First-principles data

At the r2SCAN+SOC level, PbZrN2 (R-3m) (remark: doubtful: the gap is so narrow that the bands may be inverted) shows a hole effective mass mh* harmonically averaged over directions of 0.321 m₀.
At the r2SCAN+D4 level, C6H4N2O4 (P2_1/c) (under 3 GPa) (remark: doubtful) shows a hole effective mass mh* harmonically averaged over directions of 2.756 m₀.
At the MS0 level, BaSeP2O8 (C2/m) (remark: doubtful) shows a hole effective mass mh* harmonically averaged over directions of 2.670 m₀.
At the WC level, Mg2ZnGeO4 (C2/m) shows a hole effective mass mh* harmonically averaged over directions of 1.564 m₀.